Computed values

According to rev-vdW-DF2//r2SCAN+rVV10, the reaction Ru(tmm)(CO)3 → Ru(tmm)(CO)2* + CO (Ru(tmm)(CO)3 = tricarbonyl(trimethylenemethane)ruthenium) at a full inhibitor layer of butyltrihydroxysilane (bound by Si(nBu)(OH)3 + H* → SiC4H11O2* + H2O; 2.8 per nm²) on amorphous SiO2 with 4.1 OH per nm² (1.45 nm² cell) (remark: not checked against measurements; from a constrained structure, not a true saddle; one patch of a glass that a learned potential made; the slab has a lower form) has a transition-state energy relative to the separated reactants of 3.00 eV, a barrier height measured from the adsorbed state of 3.58 eV and a TS energy on the inhibited surface relative to that on the uninhibited surface, each at its best site of 1.91 eV.

According to r2SCAN+rVV10, the reaction Ru(EtCp)2 → C14H17Ru* + H* (by C-H scission; Ru(EtCp)2 = bis(ethylcyclopentadienyl)ruthenium) at a full inhibitor layer of HCOOH (bound by HCOOH → CHO2* + ½ H2; 7.6 per nm²) on bare Ru(0001) surface (1.57 nm² of surface per supercell) (remark: not checked against measurements; from a constrained structure, not a true saddle) has a transition-state energy relative to the separated reactants of 2.49 eV, a barrier height measured from the adsorbed state of 3.40 eV and a TS energy on the inhibited surface relative to that on the uninhibited surface, each at its best site of 4.78 eV.